ordered VS0.8Se1.2 in P3m1, No. 156 (under uniaxial strain of -2.4% in the [1-100] direction) was studied in r2SCAN+D3(BJ), where its density of states N(E) averaged over approximately EF ± 0.4 eV equals 0.620 states/eV per atom, its E(ε) − E(0) equals 5.281 meV atom⁻¹ and its uniaxial stress (tension positive) equals -3.858 GPa.

Within DFT-PBEsol, BeCdSeTe in P-4m2 is found to have a calculated minimum direct energy gap of 1.226 eV.

Ca2Ir4InGe3 in P-4m2, No. 115 ([001] axis strained by -3.6%, remaining dimensions unchanged) was studied in r2SCAN+D3(BJ), where its E(ε) − E(0) equals 16.42 meV atom⁻¹ and its uniaxial stress (tension positive) equals -8.396 GPa.

In4GaPSb4 in Imm2, No. 44 was studied in DFT-r2SCAN, where its heat of formation equals -0.23 eV atom⁻¹.